Simulation summary

MnTe (P63/mmc), at 1 GPa by PBEsol (remark: doubtful) -> average DOS within approximately ±0.2 eV of the Fermi level 0.408 states/eV per atom